Formula	Functional	Result
BaAg5(10-10) on top of MgO(100)	r²SCAN+rVV10	closest atomic contact across the interface 2.49 Å; interface dipole barrier 0.853 eV
hexagonal Si3N4(10-10) on top of Si(100), coincidence cell 2	r²SCAN+rVV10	closest atomic contact across the interface 1.82 Å
YGe3(001) on top of MgO(100)	r²SCAN+rVV10	closest atomic contact across the interface 2.31 Å; interface dipole barrier 1.18 eV
Pm-3m NbRh3(100) on P-3m1 Mg3Sb2(0001)	r²SCAN+rVV10	closest atomic contact across the interface 2.54 Å; interface dipole barrier 2.02 eV
TaS3(10-1) on top of ZnO(10-10)	r²SCAN+rVV10	closest atomic contact across the interface 2.37 Å; interface dipole barrier -0.413 eV
Fm-3m Pt(110) on Pnma CaSnO3(010), fit 4	r²SCAN+rVV10	closest atomic contact across the interface 2.06 Å; interface dipole barrier 0.451 eV
LuS(100) on top of Zn2SnO4(001) [spinel (100)]	r²SCAN+rVV10	closest atomic contact across the interface 2.03 Å; interface dipole barrier -1.04 eV
NiSb2(110) on top of ZnSb2O6(101), coincidence cell 2	r²SCAN+rVV10	closest atomic contact across the interface 1.94 Å; interface dipole barrier -1.48 eV
RuAl(111) on top of cubic ZnS(111)A, coincidence cell 3	r²SCAN+rVV10	closest atomic contact across the interface 2.35 Å; interface dipole barrier 0.906 eV
LiF(100) on top of Zn2SnO4(001) [spinel (100)]	r²SCAN+rVV10	closest atomic contact across the interface 2.00 Å
Cmcm SrSn(010) on F-43m ZnSe(110)	r²SCAN+rVV10	closest atomic contact across the interface 2.96 Å; interface dipole barrier -2.11 eV
I4/mmm Gd2BiO2(001) on Fm-3m BaO(100), fit 2	r²SCAN+rVV10	closest atomic contact across the interface 2.11 Å; interface dipole barrier 2.25 eV
P42/mnm RuO2(100) on P42/mnm ZnSb2O6(100), fit 3	r²SCAN+rVV10	closest atomic contact across the interface 1.97 Å; interface dipole barrier -0.941 eV
Zr2InN(0001) on top of trigonal GeO2(10-10)	r²SCAN+rVV10	closest atomic contact across the interface 1.97 Å
Au(111) on top of MgTe(10-10)	r²SCAN+rVV10	closest atomic contact across the interface 2.66 Å; interface dipole barrier 0.317 eV
Fm-3m InTe(110) on P42/mnm ZnF2(110), fit 2	r²SCAN+rVV10	closest atomic contact across the interface 2.33 Å; interface dipole barrier -0.992 eV
NbAu2(11-20) on top of cubic C(100)	r²SCAN+rVV10	closest atomic contact across the interface 2.05 Å; interface dipole barrier 0.161 eV
Fd-3m Si(111) on R-3m RbHoO2(10-14)	r²SCAN+rVV10	closest atomic contact across the interface 1.68 Å
Au(100) on top of ZrSiO4(110)	r²SCAN+rVV10	closest atomic contact across the interface 2.37 Å; interface dipole barrier 0.368 eV
P-3m1 TiSe2(0001) on I41/a ZrGeO4(112)	r²SCAN+rVV10	closest atomic contact across the interface 2.97 Å; interface dipole barrier -0.417 eV
P21/m Pt6Si5(001) on Pnma GeSe(100)	r²SCAN+rVV10	closest atomic contact across the interface 2.47 Å; interface dipole barrier 0.981 eV
P2/c InNbO4(010) on P3221 SiO2(10-10)	r²SCAN+rVV10	closest atomic contact across the interface 1.69 Å
Pt(111) on top of t-HfO2(101)	r²SCAN+rVV10	closest atomic contact across the interface 2.12 Å; interface dipole barrier 0.422 eV
monoclinic MoO2(010) on top of rhombohedral Al2O3(0001)	r²SCAN+rVV10	closest atomic contact across the interface 1.86 Å; interface dipole barrier 0.174 eV
P63/mmc Cd(10-11) on Fm-3m CaO(100)	r²SCAN+rVV10	closest atomic contact across the interface 2.37 Å; interface dipole barrier 2.04 eV
Ca(110) on top of SiGe(110)	r²SCAN+rVV10	closest atomic contact across the interface 2.88 Å; interface dipole barrier -1.76 eV
Ni2Si(100) on top of Li3As(10-10), coincidence cell 3	r²SCAN+rVV10	closest atomic contact across the interface 2.30 Å; interface dipole barrier 2.60 eV
P63/mmc Hf(10-10) on F-43m BN(100), fit 2	r²SCAN+rVV10	closest atomic contact across the interface 1.95 Å
Fm-3m Pt(111) on R-3m B6As(10-11), fit 2	r²SCAN+rVV10	closest atomic contact across the interface 2.12 Å; interface dipole barrier -0.0297 eV
RuO2(110) on top of NaCl(100)	r²SCAN+rVV10	closest atomic contact across the interface 2.34 Å; interface dipole barrier 1.01 eV
NbAs2(001) on top of cubic C(111), coincidence cell 4	r²SCAN+rVV10	closest atomic contact across the interface 2.04 Å
TmOI(001) on top of ZnAl2O4(100)	r²SCAN+rVV10	closest atomic contact across the interface 2.49 Å; interface dipole barrier -0.447 eV